- beta-Ga2O3 (space group C2/m), Mg on Ga's site, charge 0, spin 1/2, on the Ga site with 6 O at a mean 2.00 Å, about C1 symmetry, nucleus: O with 2 Ga at 1.81 to 1.82 Å and 1 Mg at 1.98 Å, 2.86 Å from the atom with the most spin: r2SCAN on HSE06 geometries quadrupole coupling eQVzz/h of ¹⁷O 4.73 MHz, net spin on the atom (in its Voronoi cell) 0.068 electrons
- low quartz (SiO$_2$), boron–carbon defect pair (B$_{Si}$–C$_{O}$), charge -1, spin 1, about C1 symmetry, nucleus: O with 2 Si at 1.60 to 1.63 Å, 2.78 Å from the atom with the most spin: r2SCAN on HSE06 geometries quadrupole coupling eQVzz/h of ¹⁷O -5.03 MHz, net spin on the atom (in its Voronoi cell) 0.034 electrons
- sinoite (Si$_2$N$_2$O), boron–vacancy defect pair (B$_{Si}$–V$_{O}$), charge 0, spin 1/2, about C1 symmetry, nucleus: O with 2 Si at 1.62 Å, 3.78 Å from the atom with the most spin: r2SCAN on HSE06 geometries quadrupole coupling eQVzz/h of ¹⁷O -5.09 MHz, net spin on the atom (in its Voronoi cell) 0.003 electrons
- α-Al$_2$O$_3$ (space group R-3c), antimony on the aluminum site (Sb$_{Al}$), charge +1, spin 1/2, about C3 symmetry, nucleus: O with 4 Al at 1.84 to 2.00 Å, 4.2 Å from the atom with the most spin, mean of 3 alike: DD-PBE0 on HSE06 geometries (remark: this charge is never the stable one; the sign means little, as η is near 1) quadrupole coupling eQVzz/h of ¹⁷O 2.13 MHz
- monoclinic HfO$_2$ (space group P2$_1$/c), tungsten in an interstitial position (W$_{i}$), charge -1, spin 1/2, about C1 symmetry, nucleus: O with 3 Hf at 2.13 to 2.21 Å and 1 W at 2.14 Å, 2.14 Å from the atom with the most spin: r2SCAN on HSE06 geometries (remark: the sign means little, as η is near 1) quadrupole coupling eQVzz/h of ¹⁷O -2.51 MHz
- monoclinic HfZrO$_4$ (space group Pc), lanthanum on the zirconium site (La$_{Zr}$), polar orthorhombic phase, Hf and Zr in alternate (001) planes, charge +2, spin 3/2, about C1 symmetry, nucleus: O with 2 Hf at 2.09 to 2.32 Å, 1 Zr at 2.26 Å and 1 O at 2.29 Å, 2.81 Å from the atom with the most spin: r2SCAN on HSE06 geometries (remark: a lower, rearranged state exists; the ground state is unsure; the defect's images may have set the spin's place) quadrupole coupling eQVzz/h of ¹⁷O -8.37 MHz, net spin on the atom (in its Voronoi cell) 0.525 electrons
- zinc-blende GaAs (space group F-43m), O on As's site next to a vacancy of Ga, charge 0, spin 1, about Cs symmetry, nucleus: O with 3 Ga at 2.00 Å, part of the defect, 4.43 Å from the atom with the most spin: r2SCAN on HSE06 geometries quadrupole coupling eQVzz/h of ¹⁷O 7.33 MHz, net spin on the atom (in its Voronoi cell) 0.004 electrons
- bixbyite In$_2$O$_3$, fluorine–magnesium defect pair (F$_{O}$–Mg$_{In}$), charge +1, spin 1/2, on the In site with 6 O at a mean 2.18 Å, about C1 symmetry, nucleus: O with 2 In at 2.19 to 2.29 Å and 1 Mg at 2.22 Å, with the most spin: r2SCAN on HSE06 geometries quadrupole coupling eQVzz/h of ¹⁷O -11.6 MHz, net spin on the atom (in its Voronoi cell) 0.685 electrons
- monoclinic InGaZnO$_4$ (space group P2/m), mercury on the gallium site (Hg$_{Ga}$), Ga and Zn ordered in rows, charge 0, spin 1/2, about Cs symmetry, nucleus: O with 1 Ga at 1.93 Å, 2 Zn at 2.07 Å and 1 Hg at 2.18 Å, with the most spin: r2SCAN on HSE06 geometries quadrupole coupling eQVzz/h of ¹⁷O -3.38 MHz, net spin on the atom (in its Voronoi cell) 0.219 electrons
- monoclinic ZrO$_2$ (space group P2$_1$/c), fluorine–hydrogen defect pair (F$_{O}$–H$_{i}$), charge +1, spin 1/2, on the O site with 3 Zr at a mean 2.09 Å, about C1 symmetry, nucleus: O with 4 Zr at 2.17 to 2.25 Å, 2.21 Å from the atom with the most spin: r2SCAN on HSE06 geometries (remark: this charge is never the stable one) quadrupole coupling eQVzz/h of ¹⁷O -0.81 MHz, net spin on the atom (in its Voronoi cell) 0.039 electrons
- rutile TiO$_2$ (space group P4$_2$/mnm), iron on the titanium site (Fe$_{Ti}$), charge +2, spin 2, about Cs symmetry, nucleus: O with 3 Ti at 1.91 to 2.01 Å, 4.09 Å from the atom with the most spin, mean of 2 alike: HSE (remark: the sign means little, as η is near 1) quadrupole coupling eQVzz/h of ¹⁷O 1.69 MHz, field-gradient asymmetry η 0.90
- tetragonal HfSiO$_4$ (space group I4$_1$/amd), vacancy on the hafnium sublattice (V$_{Hf}$), charge +2, spin 1, about C2 symmetry, nucleus: O with 1 Si at 1.60 Å and 2 Hf at 2.14 to 2.29 Å, 2.78 Å from the atom with the most spin, mean of 2 alike: r2SCAN on HSE06 geometries (remark: the state is in doubt) quadrupole coupling eQVzz/h of ¹⁷O -2.57 MHz, net spin on the atom (in its Voronoi cell) 0.034 electrons